Computed values

r²SCAN gives an O atom (bonded to 2 In, 1 Ga and 1 Zn; 3.66 Å from the defect) at an O vacancy (charge +2; the missing O was bonded to 2 In and 1 Ga; nearest metals In at 2.4 Å, Ga at 2.5 Å, In at 2.6 Å, Ga at 3.2 Å and In at 3.4 Å) in low-density non-crystalline InGaZnO₄ (mass density 5.24 g/cm³) (remark: not checked against measurements; a learned potential made the glass; without the cell's charged background, about 0.2 eV higher per unit of positive charge; with the core hole its sign may differ) an O 1s binding energy shift in the initial-state approximation, relative to the O mean in the pristine film of 0.51 eV and a defect-induced initial-state shift in the O 1s binding energy of the same atom of -0.01 eV.